When a missing Si atom next to O incorporated on the C sublattice (VSi–OC) in 4H-silicon carbide (at the h site of C and the k site of Si, spin moment 2 μB in charge state 0 and 1 μB in charge state -1) is calculated with hybrid DFT (HSE06) (remark: such values missed their lab check), the luminescence band width at 0 K for capture of an electron by the defect with charge 0 is 0.34 eV and the PL band width W(0 K) for hole capture by the -1 state is 0.38 eV.